AgAu2Cu2 (space group C2/m) by optB88-vdW -> density of states within about 0.4 eV of the Fermi level 0.280 states/eV per atom
BaZrN2 (space group P4/nmm), at 8 GPa by r2SCAN meta-GGA -> static dielectric constant 24.5
cubic perovskite BaMoO3 (space group Pm-3m), uniaxial ε_[001] = +1%, ε⊥ = 0 by WC -> density of states within about 0.2 eV of the Fermi level 0.375 states/eV per atom, energy relative to the unstrained cell 1.196 meV/atom, uniaxial stress, positive in tension 3.034 GPa
CsRb3Se2 (space group P-4m2) by DFT-LDA (remark: doubtful: it includes the strain energy of another functional's geometry) -> formation energy -1.09 eV/atom
In2GaF5 (space group I4mm), +2% uniaxial strain along [110] by DFT-LDA -> volume 17.6 Å³/atom
tetragonal Hg2GeTe4 (space group I-4) by HSE06 hybrid DFT (remark: without LO-TO splitting) -> highest zone-center phonon frequency 238 cm-1
ZrRhAuZn (space group I-4m2) by TM -> mean Fermi velocity 1.791 10⁵ m/s
monoclinic ZrSc5C3 (space group Cm) by r2SCAN meta-GGA -> volume 17.6 Å³/atom
Li3ErBi2 (space group P-3m1) by DFT-LDA -> net magnetic moment 0.43 μB/atom
tetragonal ScNi2Si2 (space group I4/mmm) by PET-OMAD-S (machine-learned potential) -> elastic constant C44 75.30 GPa, Poisson's ratio (Hill average) 0.335, longitudinal speed of sound in a polycrystal 6.420 km/s, transverse speed of sound in a polycrystal 3.197 km/s, elastic Debye temperature 447.9 K
cubic Ba2ZnSeO6 (space group Fm-3m), -1.2% biaxial strain parallel to (001) by PET-MAD-S 1.6+D3(BJ) (machine-learned potential) -> volume 12.4 Å³/atom
cubic Mn2CoSn (space group F-43m), -2% biaxial strain parallel to (111) by DFT (PBEsol) (remark: doubtful) -> lowest optical phonon at the zone centre (negative if imaginary) 193.2 cm⁻¹
orthorhombic Fe3Ga (space group Immm), uniaxial ε_[010] = +2%, ε⊥ = 0 by TM -> density of states within about 0.2 eV of the Fermi level 0.531 states/eV per atom, mean Fermi velocity 4.051 10⁵ m/s, spin polarisation near the Fermi level -21.45 %, largest spin moment on one atom 2.444 μB; vs expt.: unstrained Fe3Ga (Fm-3m): ordered moment = 2.18 μB (for Fe, 298 K, site D)
trigonal YScN2 (space group P3m1) by r2SCAN meta-GGA -> calculated smallest direct gap 1.061 eV
Sn2TiS2Se4 (space group P-3m1), +3% biaxial strain in the (0001) plane by CAM-B3LYP -> calculated band gap 3.30 eV
monoclinic Rb2AcBiS4 (space group P2/m), at 4 GPa by DFT (PBEsol) -> lowest optical phonon at the zone centre (negative if imaginary) 47.17 cm⁻¹, mean electronic relative permittivity 6.029, long-wavelength refractive index (mean over directions) 2.455